Computed values

reaction RuO(Cp)* → RuO* + (Cp)* on Ru(10-11) by rev-vdW-DF2 (remark: DFT didn't follow the whole path) => breaking Ru-C bond distance at the TS 2.16 Å, transition-state imaginary-mode wavenumber with immobile slab atoms, sign dropped 78 cm^-1, Bader charge on the adsorbate in the transition state (net) -0.66 e, zero-point energy correction to the forward activation energy -0.09 eV